Within r2SCAN meta-GGA, Cs2SrMnI2Br4 (space group I4/mmm) (remark: doubtful) is found to have a CBM effective mass of 1.68 m_0.